Task: estimate the DFT-r2SCAN result for zirconium carbosulfide MAX phase (P6₃/mmc) ((11-20)-plane biaxial strain: +1.2%).
Answer: density of states within about 0.2 eV of the Fermi level 0.198 states/eV per atom, energy relative to the unstrained cell 5.011 meV/atom and mean in-plane stress, positive in tension 4.264 GPa